According to DFT (r2SCAN), beta-manganese pyrovanadate (No. 12) (ε<sub>biax</sub> = -0.8% in the (001) plane) (remark: without LO-TO splitting) has an ω<sub>max</sub>(Γ) of 819 1/cm.
According to DFT (PBEsol), tetragonal Pb<sub>2</sub>CdBi<sub>2</sub> (No. 139) has a density of 9.032 g/cm3, an average nearest-neighbor distance of 3.293 angstrom, a lattice parameter along the a axis of 4.927 angstrom, a length of lattice vector c of 14.31 angstrom and a mean Pb-site bond distance (CN = 4) of 3.177 angstrom.
At the hybrid DFT (HSE06) level, ZrHg2Sb (I-4m2) (-1.6% biaxial strain in the (001) plane) shows an average volume per atom of 21.8 Å3/atom.
At the mBEEF level, orthorhombic CrRhNi<sub>2</sub> (No. 22) (ε<sub>biax</sub> = +2.4% in the (001) plane) shows a magnetic moment per atom of 0.26 μB per atom.
According to vdW-DF2, Ca2TeF2 (P-3m1) (remark: doubtful) has a m<sub>h</sub>* (harmonic average over directions) of 0.690 m_e.
According to RPA@r2SCAN, tetragonal Pt<sub>2</sub>AuAl (No. 123) (remark: doubtful: it includes the strain energy of another functional's geometry) has a ΔH<sub>f</sub> of -0.63 eV per atom.
According to DFT (r2SCAN), rhombohedral Y<sub>5</sub>P<sub>4</sub>Sb (No. 166) (ε<sub>biax</sub> = -3% in the (10-10) plane) has a calculated E<sub>gap</sub> of 0.00 eV.
At the r2SCAN+D3(BJ) level, monoclinic CH<sub>5</sub>NO<sub>2</sub> (No. 7) (pressurized to 1 GPa) shows a calculated E<sub>g</sub>^dir of 4.967 eV.
According to DFT (r2SCAN), triclinic Lu<sub>3</sub>CuO<sub>6</sub> (No. 2) has an average volume per atom of 12.3 Å3/atom.
According to DFT (LDA), tetragonal FeNiAg<sub>2</sub> (No. 99) has an electronic DOS in a window of about ±0.2 eV centered on the Fermi energy of 0.881 states/eV per atom, an average Fermi velocity of 2.855 10⁵ m/s, a spin polarization ratio near the Fermi energy of -60.96 % and a maximum local spin moment of 2.565 μ_B.
At the DFT (r2SCAN) level, hexagonal AuRhO<sub>2</sub> (No. 194) shows an average volume per atom of 12.7 Å3/atom.
At the r2SCAN+rVV10 level, orthorhombic Mo<sub>3</sub>B<sub>4</sub> (No. 71) shows an electronic DOS in a window of about ±0.2 eV centered on the Fermi energy of 0.416 states/eV per atom.